gas-phase dissociative electron attachment e⁻ + ZrCl4(PMe3) → ZrCl3(PMe3) + Cl⁻; r2SCAN-D4//ωB97X-D3(BJ) (remark: not checked against measurements); thermochemical reaction threshold ΔE(0 K): 1.12 eV
dissociative ionization of gas-phase Si<sub>2</sub>H<sub>5</sub> by electron impact to give SiH<sub>3</sub>SiH⁺ + H + 2e⁻; r2SCAN-D4//ωB97X-D3(BJ) (remark: not checked against measurements); thermochemical reaction threshold ΔE(0 K): 11.38 eV
gas-phase dissociative electron attachment e⁻ + In(allyl)Me → InMe + allyl⁻; r2SCAN-D4//ωB97X-D3(BJ) (remark: not checked against measurements); thermochemical reaction threshold ΔE(0 K): 0.17 eV
the gas-phase dissociative ionization e⁻ + SiMe3(vinyl) → SiMe2(vinyl)⁺ + CH3 + 2 e⁻; ωB97M-V//ωB97X-D3(BJ) (remark: not checked against measurements); thermochemical reaction threshold ΔE(0 K): 9.94 eV
gas-phase DEA channel TaO(OH)<sub>2</sub> + e⁻ → TaO(OH) + OH⁻; r2SCAN-D4//ωB97X-D3(BJ) (remark: not checked against measurements); thermochemical reaction threshold ΔE(0 K): 3.98 eV
gas-phase DEA pathway of CoBr(CO)<sub>2</sub> with CoBr(CO)⁻ as the ionic fragment and CO as the neutral fragment; CCSD(T)//ωB97X-D3(BJ) (remark: not checked against measurements); thermochemical reaction threshold ΔE(0 K): -1.05 eV
gas-phase DEA pathway of CF<sub>3</sub>CH<sub>2</sub>OCF<sub>2</sub>CHF<sub>2</sub> with CHF<sub>2</sub>CF<sub>2</sub>O⁻ as the ionic fragment and CF<sub>3</sub>CH<sub>2</sub> as the neutral fragment, parent molecule: 1,1,2,2-tetrafluoroethyl 2,2,2-trifluoroethyl ether; B2GP-PLYP-D3(BJ)//ωB97X-D3(BJ) (remark: not checked against measurements); thermochemical reaction threshold ΔE(0 K): -0.45 eV
gas-phase ion-pair formation e⁻ + c-C6H12 → C6H11⁺ (SMILES [CH]1CCCCC1) + H⁻ + e⁻, parent molecule: cyclohexane; r2SCAN-D4//ωB97X-D3(BJ) (remark: not checked against measurements); thermochemical reaction threshold ΔE(0 K): 10.32 eV
dissociative ionization of gas-phase CFBr<sub>3</sub> by electron impact to give CBr<sub>3</sub>⁺ + F + 2e⁻; ωB97M-V//ωB97X-D3(BJ); thermochemical reaction threshold ΔE(0 K): 12.27 eV
gas-phase dissociative ionization e⁻ + SiPhCl2 → SiPhCl + Cl⁺ + 2 e⁻; B2GP-PLYP-D3(BJ)//ωB97X-D3(BJ) (remark: not checked against measurements); thermochemical reaction threshold ΔE(0 K): 16.12 eV
Mn(CO)⁻ formation by electron attachment to gas-phase MnI(CO) with loss of a neutral iodine atom; PBE0-D3(BJ)//ωB97X-D3(BJ) (remark: not checked against measurements); thermochemical reaction threshold ΔE(0 K): 2.71 eV
gas-phase dissociative electron attachment e⁻ + Si(iBu)F3 → SiF3⁻ + iBu; r2SCAN-D4//ωB97X-D3(BJ) (remark: not checked against measurements); thermochemical reaction threshold ΔE(0 K): 1.73 eV
the gas-phase dissociative electron attachment e⁻ + InH3(AsH3) → InH2(AsH3) + H⁻; ωB97M-V//ωB97X-D3(BJ) (remark: not checked against measurements); thermochemical reaction threshold ΔE(0 K): 2.36 eV
the gas-phase dissociative ionization e⁻ + ScH2 → ScH + H⁺ + 2 e⁻; r2SCAN-D4//ωB97X-D3(BJ) (remark: not checked against measurements; a ground state's spin is unsure); thermochemical reaction threshold ΔE(0 K): 16.39 eV
the gas-phase dissociative electron attachment e⁻ + S(O)H2 → H2S + O⁻; ωB97M-V//ωB97X-D3(BJ) (remark: not checked against measurements); thermochemical reaction threshold ΔE(0 K): 1.27 eV
the gas-phase dissociative electron attachment e⁻ + HfCpBr3 → HfCpBr2⁻ + Br; PBE0-D3(BJ)//ωB97X-D3(BJ) (remark: not checked against measurements; a ground state's spin is unsure); thermochemical reaction threshold ΔE(0 K): 3.55 eV
gas-phase dissociative ionization e⁻ + VO(OMe)2 → V(OMe)2⁺ + O + 2 e⁻; CCSD(T)//ωB97X-D3(BJ) (remark: not checked against measurements; some of this molecule's thresholds have a large triples correction); thermochemical reaction threshold ΔE(0 K): 13.40 eV
gas-phase dissociative ionization e⁻ + BMe(NH3) → BMe⁺ + NH3 + 2 e⁻; ωB97M-V//ωB97X-D3(BJ) (remark: not checked against measurements); thermochemical reaction threshold ΔE(0 K): 9.10 eV
the gas-phase dissociative ionization e⁻ + Ta(NtBu)H2 → TaH2⁺ + NtBu + 2 e⁻; r2SCAN-D4//ωB97X-D3(BJ) (remark: not checked against measurements); thermochemical reaction threshold ΔE(0 K): 13.76 eV
gas-phase dissociative ionization e⁻ + Ta(NtBu)F2 → Ta(NtBu)F⁺ + F + 2 e⁻; ωB97M-V//ωB97X-D3(BJ) (remark: not checked against measurements); thermochemical reaction threshold ΔE(0 K): 13.76 eV
loss of Cl⁻ from WCl<sub>2</sub> on gas-phase electron attachment to leave neutral WCl; r2SCAN-D4//ωB97X-D3(BJ) (remark: not checked against measurements; a ground state's spin is unsure); thermochemical reaction threshold ΔE(0 K): 0.98 eV
gas-phase dissociative ionization e⁻ + PtHMe3 → PtMe3⁺ + H + 2 e⁻; r2SCAN-D4//ωB97X-D3(BJ) (remark: not checked against measurements); thermochemical reaction threshold ΔE(0 K): 8.80 eV
Cl⁻ formation from gaseous SiHFClI by electron-induced ion-pair dissociation, leaving SiHFI⁺; B2GP-PLYP-D3(BJ)//ωB97X-D3(BJ) (remark: not checked against measurements); thermochemical reaction threshold ΔE(0 K): 8.84 eV
gas-phase dissociative electron attachment e⁻ + WCp → W⁻ + Cp; B2GP-PLYP-D3(BJ)//ωB97X-D3(BJ) (remark: not checked against measurements; a ground state's spin is unsure; a structure keeps a stray imaginary mode); thermochemical reaction threshold ΔE(0 K): 2.78 eV
the gas-phase ion-pair formation e⁻ + Fe(CO)3(OH2) → Fe(CO)3⁻ + H2O⁺ + e⁻; r2SCAN-D4//ωB97X-D3(BJ) (remark: not checked against measurements; a ground state's spin is unsure); thermochemical reaction threshold ΔE(0 K): 11.30 eV
HfCl<sub>3</sub>(AsH<sub>3</sub>)⁻ formation by electron attachment to gas-phase HfCl<sub>4</sub>(AsH<sub>3</sub>) with loss of a neutral chlorine atom; PBE0-D3(BJ)//ωB97X-D3(BJ) (remark: not checked against measurements; a ground state's spin is unsure); thermochemical reaction threshold ΔE(0 K): 4.07 eV
the gas-phase dissociative electron attachment e⁻ + Pd(acac)2 → Pd(acac)⁻ + acac, acac: acetylacetonato; PBE0-D3(BJ)//ωB97X-D3(BJ) (remark: not checked against measurements); thermochemical reaction threshold ΔE(0 K): 2.75 eV
gas-phase negative ion formation via e⁻ + AlCl2Br → AlClBr + Cl⁻; PBE0-D3(BJ)//ωB97X-D3(BJ) (remark: not checked against measurements); thermochemical reaction threshold ΔE(0 K): 1.26 eV
gas-phase dissociative ionization e⁻ + HfCl4(NHMe2) → HfCl4⁺ + HNMe2 + 2 e⁻; PBE0-D3(BJ)//ωB97X-D3(BJ) (remark: not checked against measurements); thermochemical reaction threshold ΔE(0 K): 12.33 eV
the gas-phase dissociative ionization e⁻ + (COF)2 → FCO⁺ + FCO + 2 e⁻, parent molecule: oxalyl fluoride; CCSD(T)//ωB97X-D3(BJ); thermochemical reaction threshold ΔE(0 K): 12.95 eV
the gas-phase dissociative electron attachment e⁻ + TeOBr2 → TeOBr⁻ + Br; r2SCAN-D4//ωB97X-D3(BJ) (remark: not checked against measurements; a ground state's spin is unsure); thermochemical reaction threshold ΔE(0 K): 0.04 eV
electron-induced cleavage of a free Mo(C<sub>2</sub>H<sub>4</sub>)(CO)<sub>3</sub> molecule into neutral Mo(C<sub>2</sub>H<sub>4</sub>)(CO)<sub>2</sub>, the CO⁺ fragment ion and 2 outgoing electrons; PBE0-D3(BJ)//ωB97X-D3(BJ) (remark: not checked against measurements); thermochemical reaction threshold ΔE(0 K): 16.02 eV